Calculated properties

RPBE//rev-vdW-DF2 run on reaction Ti(C6H6)2(g) + 2/3 Si3H8(g) → TiSi2(s) + C6H6(g) + 3 C2H2(g) + 8/3 H2(g) (remark: this method missed its lab check, putting depositions too far uphill) finished: electronic energy of reaction = 4.46 eV, free energy of reaction, ΔGr, at 200 °C and a partial pressure of 1 bar for each gas = 0.84 eV, free energy of reaction, ΔGr, at 300 °C and a partial pressure of 1 bar for each gas = 0.16 eV, free energy of reaction, ΔGr, at 400 °C and a partial pressure of 1 bar for each gas = -0.53 eV
optB88-vdW//rev-vdW-DF2 run on reaction Ir(hfac)(CO)2(g) + 7/4 O2(g) → Ir(s) + CF3CHO(g) + 3/2 CF2O(g) + 3/2 CO2(g) + 2 CO(g), hfac: hexafluoroacetylacetonate (remark: this method missed its lab check, putting depositions too far uphill) finished: electronic energy of reaction = -5.19 eV, free energy of reaction, ΔGr, at 200 °C and a partial pressure of 1 bar for each gas = -7.90 eV, free energy of reaction, ΔGr, at 300 °C and a partial pressure of 1 bar for each gas = -8.42 eV, free energy of reaction, ΔGr, at 400 °C and a partial pressure of 1 bar for each gas = -8.94 eV